According to optB86b-vdW, a bismuth substitutional on tin in trigonal Si₄Ge₃Sn [P3m1] (substituted fraction x = 1/4) has a mean density of states in a window of roughly ±0.4 eV centred on EF of 0.164 states/eV per atom.
According to LDA, tetragonal NbZrO₄ [P4̄m2] (remark: doubtful) has a mean density of states in a window of roughly ±0.4 eV centred on EF of 0.504 states/eV per atom.
At the LAK level, Ti2WMoSi4 [Pmm2] shows a mean density of states in a window of roughly ±0.4 eV centred on EF of 0.382 states/eV per atom.
According to r2SCAN, hexagonal Co₆MoTa [P6̄m2] has a mean density of states in a window of roughly ±0.4 eV centred on EF of 0.851 states/eV per atom.